Within DD-r2SCANH with spin-orbit coupling, orthorhombic LiAlSe2 (lithium aluminum selenide) in Pna2_1 is found to have an excess of the least direct gap over the band gap by DD-r2SCANH of 0.00 eV.
Sc5Si2Te2 in Cmce was studied in r2SCAN, where its net moment equals 0.22 μB/atom.
Within r2SCANh, Pb$_3$Zn$_3$WO$_{14}$P$_2$ in P321 is found to have an energy of formation of -2.02 eV/atom.
Within HSE06+D3, Ga$_5$Sc$_3$O$_{12}$ in Ia$\bar{3}$d (remark: without LO-TO splitting) is found to have a top optical phonon of 822 cm-1.
Within r2SCAN+U, In$_2$MnF$_6$ in Pnma is found to have a net moment of 0.00 μB/atom.
Within r2SCAN+rVV10, MgCdSi2P4 in I-4 is found to have a lattice thermal conductivity in its best direction at 300 K by the Boltzmann equation in r2SCAN of 13.99 W/(m K).
the GdLaO$_2$ (10$\bar{1}$7) surface in R$\bar{3}$m was studied in r2SCAN, where its surface energy equals 1.06 J/m2.
MgO was studied in r2SCAN+rVV10, where its computed band gap equals 5.70 eV. Experimentally, it has a band gap of 7.8 eV (direct).
Ga$_2$Cu$_2$SeS$_3$ in C2 was studied in r2SCAN, where its lattice thermal conductivity along a at 300 K by the Boltzmann equation in r2SCAN equals 9.32 W/(m K), its lattice thermal conductivity along b at 300 K by the Boltzmann equation in r2SCAN equals 8.37 W/(m K), its lattice thermal conductivity along c at 300 K by the Boltzmann equation in r2SCAN equals 9.28 W/(m K), its free path beyond which half of the heat is carried at 300 K by the Boltzmann equation in r2SCAN equals 181.1 nm, its mean lattice thermal conductivity with one isotope of each element at 300 K by the Boltzmann equation in r2SCAN equals 9.15 W/(m K) and its share of the heat-carrying phonons' scattering that is by four-phonon collisions at 300 K by the Boltzmann equation in r2SCAN equals 11.8 %.
Within r2SCAN, ZnLi$_6$O$_4$ in P4$_2$/nmc is found to have a volume of 8.8 Å³/atom.
the AuMg$_2$ (111) surface in I4/mcm was studied in r2SCAN, where its surface energy equals 0.98 J/m2.
Within r2SCAN, the CoLaGe$_3$ (100) surface in I4mm (no spin) is found to have a work function of 3.96 eV.
HgZnSeS in R3m was studied in r2SCAN, where its volume equals 24.3 Å³/atom.
Within r2SCAN+rVV10, the Li$_2$OHI (211) surface in Pnma is found to have a surface energy of 0.29 J/m2.
Tl$_3$Ca$_7$N$_2$ in Cmmm was studied in r2SCAN, where its energy of formation equals -0.76 eV/atom.
Within BSE on r2SCAN, Mg2GaPN4 in Pc is found to have a linear dichroism of the P K edge of 0.21 Mb and a depth of the P K edge's first peak under the conduction band by the Bethe-Salpeter equation of 0.1 eV.